Calculated properties

Crystal	Space group	System	Method	Result
tetragonal intermetallic Ta3Cr	P4/mmm, #123	+2% biaxial strain in the (100) plane	DFT-LDA	density of electronic states g(E) within roughly 0.2 eV on either side of the Fermi level 1.136 states/eV per atom; mean magnitude of the group velocity on the Fermi surface 4.586 10⁵ m/s; ΔE vs. the undeformed cell 9.752 meV atom⁻¹; average in-plane stress (tensile positive) 5.337 GPa
monoclinic ZnIn2SeS3	Cm, #8	-	HISS	calculated band gap Eg 2.7 eV